Calculated properties

SrO-terminated tetragonal SrTiO<sub>3</sub>(001), hydroxylated and reconstructed, with bridging OH (two Sr each) and lattice OH, plus 6.6 adsorbed HCl per nm², A = 1.21 nm² per surface cell / r²SCAN+rVV10 (remark: a rebuilt layer, which a real surface needn't reach; from a provisional projection) / mean ICOHP of the intact back bonds to Sr, Ti before the modification (surface O bonded to 1 H of the added atoms) -3.05 eV / mean ICOHP of the intact back bonds to Sr, Ti after the modification (surface O bonded to 1 H of the added atoms) -1.92 eV